Calculated properties

## pair of neutral N and In atoms in vacuum, head-on impact, CM-frame energies, lowest electronic state obtained
scalar-relativistic CCSD(T) results
remark: not checked against measurements
distance of closest approach at 1 eV: 1.607 Å
distance of closest approach at 3 eV: 1.503 Å
distance of closest approach at 10 eV: 1.327 Å
distance of closest approach at 30 eV: 1.118 Å
distance of closest approach at 100 eV: 0.865 Å
distance of closest approach at 300 eV: 0.650 Å

## gas-phase reaction SiI3OC(CH3)(CHC(CH3)(O)) → CH3C(O)CHCCH2 + SiI3OH
transition-state theory on PBE0-D3(BJ) with Lindemann falloff results
remark: the same calculation in ωB97M-V missed its lab check on main-group rates
log10(k_uni/s⁻¹) at 300 °C, 100 Pa N2 buffer gas: -13.8

## polar orthorhombic Hf0.25Zr0.75O2 (space group Pca2₁), unstressed, disorder represented by a single Zr24Hf8O64 quasirandom cell
DFT-LDA results
average clamped static dielectric constant: 23.6
clamped static relative permittivity along a (long axis): 20.7
ε22^S (static): 26.0
static relative permittivity εr along the polar c-axis at constant strain: 24.2

## the gas-phase dissociation GeH2(thf)⁻ (in loosely held pieces) → GeH2⁻ + THF, thf: tetrahydrofuran
ωB97M-V//ωB97X-D3(BJ) results
remark: not checked against measurements
reaction energy for dissociation at 0 K: 0.31 eV

## amorphous 1:3:6 indium-gallium-zinc oxide, Ga atom (neighbours O at 1.80, 1.89 and 1.89 Å; H at 1.60 Å; nearest metal Zn at 3.04 Å; 1.6 Å from the defect) at an O vacancy holding two H (charge +2; as one H on metal and a hydroxyl; the missing O was bonded to 1 Ga and 3 Zn; nearest metals Ga at 1.7 Å, Zn at 2.0 Å, Zn at 2.1 Å, Zn at 2.4 Å and Ga at 3.3 Å)
r²SCAN results
remark: not checked against measurements; a learned potential made the glass; includes a lasting rearrangement of the glass; without the cell's charged background, about 0.2 eV higher per unit of positive charge; with the core hole its sign may differ
initial-state Ga 1s binding energy relative to the average for gallium in the defect-free film: 0.79 eV
Ga 1s binding energy shift in the initial-state approximation, relative to the same atom without the defect: 0.78 eV

## wurtzite gallium(III) nitride, Ni at the Ga position (Ni(Ga)), charge -1, spin 1, about C1 symmetry, nucleus: Ga with 4 N at 1.90 to 1.96 Å, 3.15 Å from the atom with the most spin
HSE results
remark: the isotropic part lacks core polarization
A_iso(⁶⁹Ga): 13.6 MHz
axial hyperfine coupling constant b of ⁶⁹Ga (with A∥ = a + 2b): 0.88 MHz

## the 180° domain wall on (21-30) in wurtzite Ga0.630Sc0.370N, an IDB* with a kink every 2½ cells, whose step moves those kinks, one random arrangement of 216 sites
PBEsol on r2SCAN+rVV10 geometries results
remark: not checked against measurements
wall energy: 205 mJ/m²

## gas-phase dissociative ionization e⁻ + TeMe(NCO) → TeMe + NCO⁺ + 2 e⁻
ωB97M-V//ωB97X-D3(BJ) results
remark: not checked against measurements
thermochemical threshold at 0 K: 14.18 eV